The reaction C6H13S* + H2O → HexSH + OH* at a full inhibitor layer of hexanethiol (bound by HexSH + OH* → C6H13S* + H2O; 4.2 per nm²) on OH-terminated amorphous HfO$_2$ (6.7 OH nm⁻²) (supercell area 1.19 nm², p$_{gas}$ = 10 Pa) was studied in transition-state theory on optB88-vdW//r²SCAN+rVV10 (remark: r2SCAN+rVV10 missed its lab check on layers' densities and losses; one patch of a glass that a learned potential made; the loss may only thin the layer), where its log10 of the site-normalized net reaction rate in s⁻¹ at 150 °C, with competing channels neglected equals -1.8, its log10 of the site-normalized net reaction rate in s⁻¹ at 250 °C, with competing channels neglected equals -1.2, its log10 of the site-normalized net reaction rate in s⁻¹ at 350 °C, with competing channels neglected equals -0.7 and its log10 of the site-normalized net reaction rate in s⁻¹ at 450 °C, with competing channels neglected equals -0.4. Within transition-state theory on optB88-vdW//r²SCAN+rVV10, the reaction MoO2Br2 → MoO2Br* + Br* at a full inhibitor layer of bis(dimethylamino)dimethylsilane (bound by SiMe2(NMe2)2 → SiC6H17N2* + ½ H2; 2.0 per nm²), less one molecule per cell, on clean (110) surface of molybdenum (supercell area 1.54 nm², p$_{gas}$ = 10 Pa) (remark: not checked against measurements; an unconfirmed saddle; other bonds change too; the product can fall back, so it assumes a further step that takes 1 s; with estimated vibrations) is found to have a log10 of the site-normalized net reaction rate in s⁻¹ at 250 °C, with competing channels neglected of 1.1, a log10 of the site-normalized net reaction rate in s⁻¹ at 400 °C, with competing channels neglected of 0.8 and a log10 of the site-normalized net reaction rate in s⁻¹ at 550 °C, with competing channels neglected of 0.7. Within transition-state theory on r²SCAN+rVV10, the reaction HfCl4 → HfCl3* + Cl* at a full inhibitor layer of isopropanol (bound by iPrOH → C3H7O* + ½ H2; 4.0 per nm²), less one molecule per cell, on bare W(110) (1.48 nm² cell, gas at 10 Pa) (remark: not checked against measurements; an unconfirmed saddle; with estimated vibrations) is found to have a log10 of the site-normalized net reaction rate in s⁻¹ at 150 °C, with competing channels neglected of 4.2, a log10 of the site-normalized net reaction rate in s⁻¹ at 250 °C, with competing channels neglected of 4.1 and a log10 of the site-normalized net reaction rate in s⁻¹ at 350 °C, with competing channels neglected of 4.1. Within transition-state theory on rev-vdW-DF2//r²SCAN+rVV10, the reaction [C5HF6O2]* + MoO2Cl2 → Cl* + [C5HF6O2]MoO2Cl* at a full inhibitor layer of hexafluoroacetylacetone (enol) (bound by Hhfac → C5HO2F6* + ½ H2; 2.8 per nm²) on TiN (100), bare (supercell area 1.78 nm², p$_{gas}$ = 10 Pa) (remark: not checked against measurements; its electronic state is in doubt; other bonds change too; the product can fall back, so it assumes a further step that takes 1 s; with estimated vibrations) is found to have a log10 of the site-normalized net reaction rate in s⁻¹ at 250 °C, with competing channels neglected of -26.0, a log10 of the site-normalized net reaction rate in s⁻¹ at 400 °C, with competing channels neglected of -20.7 and a log10 of the site-normalized net reaction rate in s⁻¹ at 550 °C, with competing channels neglected of -18.7. Within transition-state theory on r²SCAN+rVV10, the reaction [C5H6O2]H* + Hf(NMe2)4 → [C5H6O2]Hf(NMe2)3* + HNMe2 (Hf(NMe2)4 = tetrakis(dimethylamido)hafnium) at a full inhibitor layer of acetylacetone (enol) (bound by Hacac → C5H7O2* + ½ H2; 2.4 per nm²) on bare Pt(111) (1.67 nm² cell, gas at 10 Pa) (remark: not checked against measurements; with estimated vibrations) is found to have a log10 of the site-normalized net reaction rate in s⁻¹ at 150 °C, with competing channels neglected of 3.4, a log10 of the site-normalized net reaction rate in s⁻¹ at 250 °C, with competing channels neglected of 1.6 and a log10 of the site-normalized net reaction rate in s⁻¹ at 350 °C, with competing channels neglected of 0.4. Within transition-state theory on HSE06-D3(BJ)//r²SCAN+rVV10, the reaction O-H* + MoCl5 → O-MoCl4* + HCl on OH-terminated amorphous Ta$_2$O$_5$ (4.7 OH nm⁻²) (supercell area 1.27 nm², p$_{gas}$ = 10 Pa) (remark: r2SCAN+rVV10 missed its lab check on sticking probabilities; a higher saddle may lie on the way; includes a surface proton's move; one patch of a glass that a learned potential made; other bonds change too; the slab has a lower form; with estimated vibrations) is found to have a log10 of the site-normalized net reaction rate in s⁻¹ at 150 °C, with competing channels neglected of 4.2, a log10 of the site-normalized net reaction rate in s⁻¹ at 250 °C, with competing channels neglected of 4.1, a log10 of the site-normalized net reaction rate in s⁻¹ at 350 °C, with competing channels neglected of 4.1 and a log10 of the site-normalized net reaction rate in s⁻¹ at 450 °C, with competing channels neglected of 4.1. Within transition-state theory on HSE06-D3(BJ)//r²SCAN+rVV10, the reaction MoCl5 → MoCl4* + Cl* at a full inhibitor layer of acetic acid (bound by AcOH + OH* → C2H3O2* + H2O; 4.5 per nm²) on hydroxylated m-ZrO$_2$(-111) surface (4.5 bridging OH/nm²) (supercell area 1.33 nm², p$_{gas}$ = 10 Pa) (remark: not checked against measurements; a higher saddle may lie on the way; a surface atom is drawn up, over an unknown barrier; an unconfirmed saddle; other bonds change too; the product can fall back, so it assumes a further step that takes 1 s; with estimated vibrations) is found to have a log10 of the site-normalized net reaction rate in s⁻¹ at 250 °C, with competing channels neglected of -4.0, a log10 of the site-normalized net reaction rate in s⁻¹ at 400 °C, with competing channels neglected of -3.6 and a log10 of the site-normalized net reaction rate in s⁻¹ at 550 °C, with competing channels neglected of -3.3. Within transition-state theory on ωB97M-V//r²SCAN+rVV10, the reaction C2F3O2* + H* → CF3COOH at a full inhibitor layer of CF3COOH (bound by CF3COOH + NH2* → C2O2F3* + NH3; 3.4 per nm²) on amorphous Si3N4 with 4.3 NH2 and 4.3 NH per nm² (1.16 nm² cell) (remark: r2SCAN+rVV10 missed its lab check on layers' densities and losses; its edge-sharing tetrahedra may be unusually reactive; no saddle was found; one patch of a glass that a learned potential made; the loss may only thin the layer; the slab has a lower form; with estimated vibrations) is found to have a log10 of the site-normalized net reaction rate in s⁻¹ at 150 °C, with competing channels neglected of -28.2, a log10 of the site-normalized net reaction rate in s⁻¹ at 250 °C, with competing channels neglected of -19.4, a log10 of the site-normalized net reaction rate in s⁻¹ at 350 °C, with competing channels neglected of -13.5 and a log10 of the site-normalized net reaction rate in s⁻¹ at 450 °C, with competing channels neglected of -9.2. Within transition-state theory on r²SCAN+rVV10, the reaction Ru(chd)(CO)3 → Ru(chd)(CO)2* + CO* (Ru(chd)(CO)3 = tricarbonyl(1,3-cyclohexadiene)ruthenium) at a full inhibitor layer of butylphosphonic acid (bound by BuPO3H2 → PC4H10O3* + ½ H2; 5.7 per nm²) on bare Ru(0001) (1.57 nm² cell, gas at 10 Pa) (remark: not checked against measurements; a surface atom is drawn up, over an unknown barrier; from a constrained structure, not a true saddle; other bonds change too; the final products' energy is unknown; the reference layer relaxed to a lower form; the top may be a constrained point on the way into the layer; with estimated vibrations) is found to have a log10 of the site-normalized net reaction rate in s⁻¹ at 150 °C, with competing channels neglected of -73.6, a log10 of the site-normalized net reaction rate in s⁻¹ at 250 °C, with competing channels neglected of -60.3 and a log10 of the site-normalized net reaction rate in s⁻¹ at 350 °C, with competing channels neglected of -51.2. Within transition-state theory on HSE06-D3(BJ)//r²SCAN+rVV10, the reaction O-[C4H12NSi]* + HfCp(NMe2)3 → O-Hf(C5H5)(NMe2)2* + [C4H12NSi]NMe2 (HfCp(NMe2)3 = (cyclopentadienyl)tris(dimethylamido)hafnium) at a full inhibitor layer of bis(dimethylamino)dimethylsilane (bound by SiMe2(NMe2)2 + H* → SiC4H12N* + C2H7N; 2.1 per nm²), less one molecule per cell, on OH-terminated amorphous SiO$_2$ (4.1 OH nm⁻²) (supercell area 1.45 nm², p$_{gas}$ = 10 Pa) (remark: not checked against measurements; one patch of a glass that a learned potential made; the reference layer relaxed to a lower form; the slab has a lower form; with estimated vibrations) is found to have a log10 of the site-normalized net reaction rate in s⁻¹ at 150 °C, with competing channels neglected of -19.8, a log10 of the site-normalized net reaction rate in s⁻¹ at 250 °C, with competing channels neglected of -16.6 and a log10 of the site-normalized net reaction rate in s⁻¹ at 350 °C, with competing channels neglected of -14.4. The reaction O-H* + Hf(NMe2)4 → O-Hf(NMe2)3* + HNMe2 (Hf(NMe2)4 = tetrakis(dimethylamido)hafnium) at a full inhibitor layer of butylphosphonic acid (bound by BuPO3H2 + OH* → PC4H10O3* + H2O; 5.4 per nm²), less one molecule per cell, on amorphous Al2O3 with 7.2 OH per nm² (1.11 nm² cell, gas at 10 Pa) was studied in transition-state theory on ωB97M-V//r²SCAN+rVV10 (remark: not checked against measurements; from a constrained structure, not a true saddle; one patch of a glass that a learned potential made; the final products' energy is unknown; the reference layer relaxed to a lower form; the slab has a lower form; with estimated vibrations), where its log10 of the site-normalized net reaction rate in s⁻¹ at 150 °C, with competing channels neglected equals -57.7, its log10 of the site-normalized net reaction rate in s⁻¹ at 250 °C, with competing channels neglected equals -47.7 and its log10 of the site-normalized net reaction rate in s⁻¹ at 350 °C, with competing channels neglected equals -40.9. The reaction Si-H* + Ru(EtCp)2 → Si-Ru(EtCp)* + EtCpH (Ru(EtCp)2 = bis(ethylcyclopentadienyl)ruthenium) at a full inhibitor layer of butylphosphonic acid (bound by BuPO3H2 + H* → PC4H10O3* + H2; 5.1 per nm²), less one molecule per cell, on H-terminated Si(100)-(2×1), one H per surface dimer atom (supercell area 1.18 nm², p$_{gas}$ = 10 Pa) was studied in transition-state theory on HSE06-D3(BJ)//r²SCAN+rVV10 (remark: not checked against measurements; a structure isn't fully relaxed; a surface atom is drawn up, over an unknown barrier; from a constrained structure, not a true saddle; its electronic state is in doubt; other bonds change too; the final products' energy is unknown; with estimated vibrations), where its log10 of the site-normalized net reaction rate in s⁻¹ at 150 °C, with competing channels neglected equals -81.3, its log10 of the site-normalized net reaction rate in s⁻¹ at 250 °C, with competing channels neglected equals -66.4 and its log10 of the site-normalized net reaction rate in s⁻¹ at 350 °C, with competing channels neglected equals -56.3. Within transition-state theory on r²SCAN+rVV10, the reaction O-[C6H11]* + Hf(NMe2)4 → O-Hf(NMe2)3* + [C6H11]NMe2 (Hf(NMe2)4 = tetrakis(dimethylamido)hafnium) at a full inhibitor layer of 3-hexyne (bound by hexyne + H* → C6H11*; 2.8 per nm²), less one molecule per cell, on Cu$_2$O(100) with 5.6 bridging OH per 100 Å² (model for the native oxide on copper) (supercell area 1.43 nm², p$_{gas}$ = 10 Pa) (remark: not checked against measurements; an unconfirmed saddle; other bonds change too; the separated products may be too high; with estimated vibrations) is found to have a log10 of the site-normalized net reaction rate in s⁻¹ at 150 °C, with competing channels neglected of -14.3, a log10 of the site-normalized net reaction rate in s⁻¹ at 250 °C, with competing channels neglected of -12.8 and a log10 of the site-normalized net reaction rate in s⁻¹ at 350 °C, with competing channels neglected of -11.8. The reaction [C6H5S]* + HfCl4 → Cl* + [C6H5S]HfCl3 at a full inhibitor layer of benzenethiol (bound by PhSH → C6H5S* + ½ H2; 5.4 per nm²) on bare Cu(111) (1.48 nm² cell, gas at 10 Pa) was studied in transition-state theory on optB88-vdW//r²SCAN+rVV10 (remark: not checked against measurements; a higher saddle may lie on the way; an inhibitor lifts off the surface, over an unknown barrier; from a constrained structure, not a true saddle; with estimated vibrations), where its log10 of the site-normalized net reaction rate in s⁻¹ at 150 °C, with competing channels neglected equals -6.5, its log10 of the site-normalized net reaction rate in s⁻¹ at 250 °C, with competing channels neglected equals -5.2 and its log10 of the site-normalized net reaction rate in s⁻¹ at 350 °C, with competing channels neglected equals -4.3. Within transition-state theory on optB88-vdW//r²SCAN+rVV10, the reaction [C5H7O2]* + Hf(NMe2)4 → NMe2* + [C5H7O2]Hf(NMe2)3* (Hf(NMe2)4 = tetrakis(dimethylamido)hafnium) at a full inhibitor layer of acetylacetone (enol) (bound by Hacac + OH* → C5H7O2* + H2O; 2.8 per nm²) on (0001) surface of wurtzite CoO bearing 5.7 bridging OH groups per square nanometre, representing cobalt native oxide (supercell area 1.40 nm², p$_{gas}$ = 10 Pa) (remark: not checked against measurements; a higher saddle may lie on the way; a surface atom is drawn up, over an unknown barrier; an unconfirmed saddle; other bonds change too; this method nearly closes the oxide's gap; with estimated vibrations) is found to have a log10 of the site-normalized net reaction rate in s⁻¹ at 150 °C, with competing channels neglected of -34.9, a log10 of the site-normalized net reaction rate in s⁻¹ at 250 °C, with competing channels neglected of -29.3 and a log10 of the site-normalized net reaction rate in s⁻¹ at 350 °C, with competing channels neglected of -25.4. The reaction N-H* + SiH3Cl → N-SiH3* + HCl on amorphous Si2N2O with 1.7 NH2, 3.4 OH and 3.4 NH per nm² (1.18 nm² cell, gas at 10 Pa) was studied in transition-state theory on rev-vdW-DF2//r²SCAN+rVV10 (remark: this method missed its lab check on sticking probabilities; its edge-sharing tetrahedra may be unusually reactive; one patch of a glass that a learned potential made; the adsorbed by-product has given its proton to another atom; the saddle may be that of another motion; the slab has a lower form), where its log10 of the site-normalized net reaction rate in s⁻¹ at 150 °C, with competing channels neglected equals -4.3, its log10 of the site-normalized net reaction rate in s⁻¹ at 250 °C, with competing channels neglected equals -3.6, its log10 of the site-normalized net reaction rate in s⁻¹ at 350 °C, with competing channels neglected equals -3.0 and its log10 of the site-normalized net reaction rate in s⁻¹ at 450 °C, with competing channels neglected equals -2.6.